DFT results

According to r2SCAN+rVV10, from the optical spectrum, tetragonal Br4LiNaSb (I-4m2) has an ω_p,intra of 4.11 eV.
At the r2SCAN, from the optical spectrum level, SnSbTe2 (R-3m) shows an ω_p,intra of 7.42 eV.
At the r2SCAN, from the optical spectrum level, Ti2VAu (P42/mmc) (wavelength: 633, thickness: 10) shows an ω_p,intra of 3.06 eV.
According to r2SCAN, from the optical spectrum, rhombohedral S2TiTl (R-3m) (wavelength: 633, thickness: 10) has an ω_p,intra of 4.04 eV.
At the r2SCAN+rVV10, from the optical spectrum level, hexagonal Nb3S4 (P6_3/m) shows an ω_p,intra of 1.76 eV.
According to PBE, from the optical spectrum, hexagonal Ru3Si2Th (P6/mmm) (wavelength: 633, thickness: 10) has an ω_p,intra of 4.73 eV.
According to r2SCAN, from the optical spectrum, trigonal Al5Pt3Si (P3m1) has an ω_p,intra of 6.51 eV.
At the r2SCAN+D4, from the optical spectrum level, orthorhombic HfSbTe (Immm) (wavelength: 633, thickness: 10) shows an ω_p,intra of 1.58 eV.